First-principles data

Formula & Symmetry & System & Functional & Remark & Volume per atom [A^3/atom] \\
\hline
MgPd2 & Pnma & - & r²SCAN & - & 15.3 \\
trigonal ordered Hf$_{0.2}$Zr$_{0.8}$SeTe & P3m1, No. 156 & - & rev-vdW-DF2 & - & 27.5 \\
orthorhombic Pb$_2$Ta & Fddd, No. 70 & +1% uniaxial strain along [010] & PBEsol & - & 23.7 \\
tetragonal Cu$_2$Nb$_5$ & I4/mmm, No. 139 & - & PBEsol & - & 16.0 \\
trigonal TiMgF$_6$ & P-31c, No. 163 & -1.5% uniaxial strain along [0001] & r²SCAN & - & 12.0 \\
Zr3NiO & Cmcm & +1% uniaxial strain along [100] & PBEsol & - & 15.7 \\
URhGa5 & P4/mmm & +2.4% uniaxial strain along [100] & PBEsol & - & 17.6 \\
HfAu2 & I4/mmm & - & PBEsol & - & 17.9 \\
Co3CuAl2 & P3m1 & at 4.5 GPa & EAM (force field) & doubtful: it relaxed to a cell whose proportions differ from the given one's by over 8% & 12.3 \\
monoclinic ordered FeTe$_{0.5}$Se$_{0.5}$S & Pm, No. 6 & at 12 GPa & r²SCAN & - & 15.1 \\
CoNi5Cu10 & Cmmm & - & EAM (force field) & - & 11.5 \\
tetragonal ordered Zn$_2$S$_{0.5}$Se$_{0.5}$Po & I-42m, No. 121 & +3% uniaxial strain along [110] & PBEsol & - & 25.8 \\
monoclinic GeSiO$_3$ & P2/c, No. 13 & - & SevenNet-0 (machine-learned potential) & - & 14.8 \\
tetragonal InLi$_2$Ce & P4/mmm, No. 123 & - & PBEsol & - & 20.3 \\
trigonal W$_2$HfS$_8$ & P-3m1, No. 164 & - & vdW-DF2 & - & 28.3 \\
MnNi4 & I4/m & - & MEAM (force field) & - & 11.2 \\